Calculated properties

thermal ALD of rhodium on the (111) surface of Rh from (methylcyclopentadienyl)(1,3-cyclohexadiene)rhodium and then O2 (doses: 10 Pa for 2 s then 100 Pa for 10 s, with 5 s purges, chd: 1,3-cyclohexadiene) was studied in a mean-field microkinetic model on optB88-vdW//rev-vdW-DF2 (worse than guessing on published processes) (remark: this model missed its lab check; depends on steps whose barriers are unknown; the model has no sink for the precursor's carbon, so any that stays limits growth; no growth of Rh, with solid C favoured; that may be false, as this functional puts deposition too far uphill), where its net Rh GPC at 100 °C equals 0.00 atoms/nm².